Compound  Space group  System  Theory  Remark  Activation energy for diffusion including vacancy formation in the palladium-rich limit [eV]  Activation energy for diffusion including vacancy formation in the silicon-rich limit [eV]
Pd2Si  P-62m  Pt migration by the vacancy mechanism, on Pd's site, paired with a vacancy of Pd, rich limits set by the pure elements or spontaneous vacancies, ignoring other compounds  optB86b-vdW on r2SCAN geometries  the same calculation in r2SCAN missed its lab check; diffusion in real samples may be far faster  2.63  1.62